Q: What does hybrid DFT (HSE06) give for ZnAlAsS in R3m?
A: The calculated band-gap energy is 2.28 eV.

Q: What does DFT-LDA give for NbCu2 in Immm (on the lattice of NbPd2)?
A: The average DOS within approximately ±0.2 eV of the Fermi level is 0.776 states/eV per atom and the average band velocity magnitude at EF is 3.424 10⁵ m/s.

Q: What does DFT (r2SCAN) give for monoclinic Cu2GeS3 in Cc (-0.75% biaxial strain in the (001) plane) (remark: without LO-TO splitting)?
A: The highest optical phonon frequency at Γ is 404 cm⁻¹.

Task: estimate the SevenNet-0 (machine-learned potential) result for HfTi2CuAu2Al3 in Amm2.
Answer: atomic volume 16.7 Å^3/atom

Q: What does hybrid DFT (HSE06) give for Rb2BaSn2Te4 in C2/m (on the lattice of Cs2BaSn2Te4)?
A: The lowest zone-center optical phonon frequency (negative if imaginary) is 28.17 cm⁻¹.

Q: What does MACE-MPA-0 (machine-learned potential) give for Mn3Rh in Pm-3m?
A: The atomic volume is 12.8 Å^3/atom.

Q: What does hybrid DFT (HSE06) give for Cu4As in I4/m?
A: The calculated band-gap energy is 0.00 eV.

Task: estimate the DFT (PBEsol) result for Pb2IrO3 in Immm.
Answer: lowest zone-center optical phonon frequency (negative if imaginary) -105.6 cm⁻¹

Q: What does revTPSS give for CsYRuH6 in F-43m?
A: The calculated minimum direct band gap is 2.047 eV.

Task: estimate the HISS result for Zr2AgGa in P4/mmm.
Answer: calculated band-gap energy 0.00 eV

Task: estimate the r2SCAN-L result for Ti3GaB4 in Pmmm (remark: doubtful: it includes the strain energy of another functional's geometry).
Answer: ΔEf -0.84 eV per atom

Task: estimate the r2SCAN+SOC result for HfInSeS in R3m.
Answer: average DOS within approximately ±0.2 eV of the Fermi level 0.407 states/eV per atom and average band velocity magnitude at EF 5.395 10⁵ m/s

Q: What does DFT (r2SCAN) give for ScAl2N3 in P3m1 (at 8 GPa)?
A: The volumetric strain is -3.995 %.

Task: estimate the DFT (r2SCAN) result for Lu2PdPtP2 in Cm.
Answer: calculated band-gap energy 0.00 eV

Q: What does PET-OMat-S (machine-learned potential) give for MnRh2Al3 in P4/mmm (remark: without LO-TO splitting)?
A: The highest optical phonon frequency at Γ is 381 cm⁻¹.

Task: estimate the DFT (r2SCAN) result for NiBiSe in Pmn21.
Answer: average DOS within approximately ±0.4 eV of the Fermi level 0.524 states/eV per atom

Q: What does DFT-LDA give for BGa3Al4N8 in P3m1?
A: The CBM effective mass is 0.30 m0.

Task: estimate the DFT (PBEsol) result for LaOF in P4/nmm.
Answer: ρ 6.943 g/cm³, mean nearest-neighbor separation 2.392 Å, lattice constant a 3.612 Å, c lattice constant 6.377 Å and mean bond length between the La site and its 9 nearest neighbours 2.534 Å
When it is measured, a = 4.091, c = 5.852 Å (γ, PbFCl type). When LaOF (phase not stated) is measured, the density is 6.02 g/cm³.

Q: What does DD-r2SCANH give for GaAl3PAs3 in R3m?
A: The calculated band-gap energy is 2.32 eV.

Task: estimate the DFT (r2SCAN) result for LiTiRhPb in F-43m (at 5 GPa).
Answer: atomic volume 15.5 Å^3/atom

Q: What does hybrid DFT (HSE06) give for MoNi2Al3 in P4/mmm?
A: The calculated band-gap energy is 0.00 eV.

Q: What does vdW-DF3-opt2 give for TiNbWAl in P4mm?
A: The average DOS within approximately ±0.2 eV of the Fermi level is 0.561 states/eV per atom and the average band velocity magnitude at EF is 2.765 10⁵ m/s.

Q: What does HSE06+BSE give for FrRb3I4 in Cmmm?
A: The index of refraction n at a wavelength of 589 nm accounting for electron-hole attraction is 1.908.

Q: What does DFT (r2SCAN) give for TiMn2O6 in P-31m (remark: not the ground state)?
A: The net magnetic moment μ is 0.67 Bohr magnetons per atom.